Al$_{2}$Ni$_{3}$Be (Cmmm), (010) surface, 18.0 Å film
functional: PBE
density of states within about 0.2 eV of the Fermi level: 0.482 states/eV per atom

PdPtSi$_{2}$ (Pmc2$_{1}$)
functional: r²SCAN+SOC
theoretical band gap: 0.00 eV

zinc-blende aluminum arsenide, arsenic-site antimony, 1 in 16
functional: PBE
substitution energy: 0.82 eV

TiHf$_{3}$Se$_{8}$ (P2/m), neutral selenium-site vacancy (site 2 of 4), 24-atom cell
functional: PBE+D3(BJ)
mean outward shift of the defect site's first shell of neighbours: 0.043 Å
largest shift of a host atom: 0.058 Å

SnPbSTe (R3m), neutral tellurium-site vacancy, 28-atom cell, from the pure elements
functional: MACE-MPA-0 (machine-learned potential)
defect formation energy: 1.36 eV

WTaC (P3m1), carbon-site silicon, 1 in 9
functional: PBE
remark: doubtful: it includes the strain energy of another functional's geometry
substitution energy: 3.42 eV

zirconium diboride, film with its surfaces parallel to the (11$\bar{2}$0) planes, about 8 Å thick
functional: PBEsol
lattice constant a: 3.505 Å
lattice constant b: 5.466 Å
mean distance to the nearest neighbour: 2.002 Å
height between the outermost atoms: 6.441 Å

Al$_{5}$In$_{2}$P$_{6}$As (Cm), neutral indium on the aluminum site (site 1 of 5), 42-atom cell
functional: PBEsol
mean outward shift of the defect site's first shell of neighbours: 0.138 Å
largest shift of a host atom: 0.148 Å

GeSiO$_{4}$ (Cmmm), (100) surface, 6.1 Å film
functional: r2SCAN
mean distance to the nearest neighbour: 1.735 Å
distance between the film's outermost nuclei: 5.772 Å
shortest distance between two atoms: 1.654 Å

β-germanium(IV) nitride (P6$_{3}$/m)
functional: RPBE
theoretical band gap: 2.23 eV

Ga4N3P (P3m1)
functional: PBEsol
density of states within about 0.4 eV of the Fermi level: 0.058 states/eV per atom

Zn$_{5}$Cd$_{5}$S$_{2}$Te$_{8}$ (P1)
functional: PBE0@PBE
theoretical widest gap near the Fermi level: 1.759 eV
theoretical gap between filled and empty levels: 1.759 eV

WTa$_{3}$Si$_{2}$ (C2), silicon-site arsenic (next to 2 Si and 8 Ta), 25% As
functional: PBEsol
remark: doubtful: the average over energy may be far from the value at the Fermi level itself, and can even change the other way
density of states within about 0.4 eV of the Fermi level: 0.636 states/eV per atom

Mo$_{4}$Te$_{3}$S$_{5}$ (P1)
functional: r²SCAN+rVV10
theoretical widest gap near the Fermi level: 0.680 eV
theoretical gap between filled and empty levels: 0.680 eV

B2 FeCo, (110) surface, 16.1 Å film
functional: r2SCAN
work function: 4.89 eV

AlGaAs2 (Cm), (010) surface, 9.9 Å film
functional: PBE+D3(BJ)
ionization potential: 5.14 eV